1. SnPbAuCl7 in P1: DFT (PBEsol) (remark: doubtful) relative permittivity εr (electronic contribution, averaged over directions) 4.832, directionally averaged long-wavelength refractive index 2.198
2. SrMgO2 in P4/nmm: r2SCAN meta-GGA relative permittivity εr (electronic contribution, averaged over directions) 3.360, directionally averaged long-wavelength refractive index 1.833, birefringence n∥ − n⊥ relative to the optic axis 0.058